DFT results

With HISS+SOC, we obtain for ScPtGa [P-62m] a density of electronic states g(E) within roughly 0.2 eV on either side of the Fermi level of 0.432 states/eV per atom. Calculations on GaAl3PAsSb2 [Amm2] with PET-OMAD-S (machine-learned potential) yield an average volume per atom of 25.1 Å³ per atom.